First-principles data

| formula | symmetry | system | functional | remark | result |
|---|---|---|---|---|---|
| LaMgAg | P-62m | geometry optimized at the r²SCAN level | r²SCAN | - | ρ₀λ product along a (constant mean free path approximation) 21.9 ×10⁻¹⁶ Ω m²; (ρ₀λ)_c, constant mean free path 11.0 ×10⁻¹⁶ Ω m²; ratio λ/⟨σ⟩ of mean free path to direction-averaged conductivity (constant λ) 16.4 ×10⁻¹⁶ Ω m² |
| gas-phase reaction [Cu(OAc)]2 → 2 Cu(OAc) | - | - | a collision-limit estimate on PBE0-D3(BJ) | not checked against measurements | common logarithm of an upper bound on the high-pressure-limit rate constant in s⁻¹ at 200 °C -20.2; common logarithm of an upper bound on the high-pressure-limit rate constant in s⁻¹ at 300 °C -13.2; common logarithm of an upper bound on the high-pressure-limit rate constant in s⁻¹ at 400 °C -8.2 |
| the gas-phase dissociative ionization e⁻ + AcOnBu → CH3CH2CH2CH2OCO + CH3⁺ + 2 e⁻ | - | parent molecule: butyl acetate | ωB97M-V//ωB97X-D3(BJ) | - | minimum energy thermochemically required for the reaction at 0 K 13.78 eV |
| (-111) face of bare monoclinic ZrO<sub>2</sub> | - | ordered monolayer of the thiol C6H6S (R-SH → RS* + H*, R = phenyl, H* on a surface anion) | optB88-vdW on rev-vdW-DF2 geometries | not checked against measurements; a small difference, which magnifies errors; at one density or more, protons moved, so the layer isn't quite the equation's product | reaction energy per additional molecule as coverage goes from 2.25 to 4.51 nm⁻² (negative if favourable) -0.9 eV |